DFT results

Q: What does DFT (PBEsol) give for Cu substituting for Si in BaSi2 (space group P6/mmm) (1 in 24)?
A: The substitution energy E_sub is -0.66 eV.

Task: estimate the r²SCAN+SOC result for Ga substituting for Au in Hf5Co2Au (space group I4/mcm) (1 in 4).
Answer: substitution energy E_sub 0.37 eV